Computed values

compound; symmetry; system; functional; result
Ti2NbC2; C2/c, #15; single nitrogen impurity atom; PBEsol; "heat of solution of N on C's site -3.53 eV; heat of solution of N on C's site at saturation 0.36 eV; change of volume by one atom of N on C's site -1.5 Å³"
Ti3Nb2Ge3; P63/mcm; (0001) surface; r2SCAN; surface energy 1.89 J/m2